Nb2Se3, Ta substituting for Nb (site 1 of 2) in a sheet, 1 in 14; HISS (remark: doubtful: the cells may differ in a second way, such as a distortion that only some of them made, so their differences needn't come from the stated change); density of states N(E) averaged over approximately EF ± 0.4 eV 0.221 states/eV per atom
monoclinic Ga₃AlP₃As [Pm], neutral Ga_P (next to 2 Al and 2 Ga), 32-atom supercell, referenced to the pure elements; HSE (remark: doubtful: it includes the strain energy of another functional's geometry); ΔEf 3.6 eV
rhombohedral RaSnF₆(11-20) [R-3], thickness t = 7.6 Å; HISS+SOC; calculated Eg (direct) 8.818 eV
monoclinic Ti₂NiAs(010) [P2₁/m], thickness t = 5.4 Å; SG4; WF 3.7 eV